Interstitial Br in RuSi (Pm-3m) (most stable site, Br next to 2 Si and 4 Ru, host Si displaced off the lattice sites, Br taken from Br2 gas) was studied in r2SCAN meta-GGA (remark: not checked against measurements; the small cell strains the interstitial, raising its energy), where its heat of solution without zero-point correction equals 10.87 eV and its solution energy E_sol including zero-point energy equals 10.90 eV. An Os(Hf) center in Hf (P6₃/mmc) was studied in PBEsol on r²SCAN geometries (remark: not checked against measurements), where its dissolution energy of Os, referenced to bulk Os equals 0.36 eV. Within optB86b-vdW on r²SCAN geometries, a Sn(N) center in hafnium nitride HfN (Fm3̄m) (Δμi ≤ 0 and vacancy E_f ≥ 0 as the only bounds on the rich limits, no limits from other compounds) (remark: not checked against measurements) is found to have a dissolution energy of Sn from bulk Sn (Hf-rich) of 7.31 eV and a dissolution energy of Sn from bulk Sn (N-rich) of 8.97 eV. Within DD-PBE0 on r²SCAN geometries, sp²-bonded a-BN with one extra Rh atom (in charge state -1, EF = (E_VBM + E_CBM)/2, averaged over the most favourable site per cell) (remark: not checked against measurements; the glass is a bond-switching model; the glass settled further in some cells) is found to have a dissolution energy with respect to a free Rh atom of -3.08 eV. A Ge(W) center in tungsten nitride WN (Pm3̄m) was studied in PBEsol on r²SCAN geometries (remark: not checked against measurements), where its defect formation energy of dissolved Ge, chemical potentials fixed by bulk Ge and bulk W equals 3.80 eV. A Ruᵢ center in palladium silicide Pd₂Si (P6̄2m) was studied in RPBE on r²SCAN geometries (remark: not checked against measurements; it pushes an atom of Pd off its site), where its dissolution energy of Ru, referenced to bulk Ru equals 0.86 eV. A Si(O) center in iridium oxide IrO₂ (P4₂/mnm) was studied in PBEsol on r²SCAN geometries (remark: not checked against measurements), where its solution energy of Si relative to bulk Si and O₂ equals 3.51 eV. Pt on Nb's site in NbAl3 (I4/mmm) (rich limits set by the pure elements or spontaneous vacancies, ignoring other compounds) was studied in PBEsol on r²SCAN geometries (remark: not checked against measurements), where its dissolution energy of Pt from bulk Pt (Nb-rich) equals 0.33 eV and its dissolution energy of Pt from bulk Pt (Al-rich) equals -1.36 eV. Within r2SCAN meta-GGA, Os on Mo's site in Mo2C (Pbcn) (remark: not checked against measurements) is found to have a defect formation energy of dissolved Os, chemical potentials fixed by bulk Os and bulk Mo of 1.17 eV. Within optB86b-vdW on r²SCAN geometries, a Cuᵢ center in titanium silicide TiSi (Pnma) (remark: not checked against measurements) is found to have a dissolution energy of Cu, referenced to bulk Cu of 2.55 eV. Within optB86b-vdW on r²SCAN geometries, a Zr(Al) center in Os-Al compound OsAl (Pm3̄m) (remark: not checked against measurements) is found to have a defect formation energy of dissolved Zr, chemical potentials fixed by bulk Zr and bulk Al of -0.18 eV. Within PBEsol on r²SCAN geometries, a Zn(Mo) center in molybdenum carbide MoC (P6̄m2) (Δμi ≤ 0 and vacancy E_f ≥ 0 as the only bounds on the rich limits, no limits from other compounds) (remark: not checked against measurements) is found to have a dissolution energy of Zn from bulk Zn (Mo-rich) of 4.28 eV and a dissolution energy of Zn from bulk Zn (C-rich) of 3.83 eV.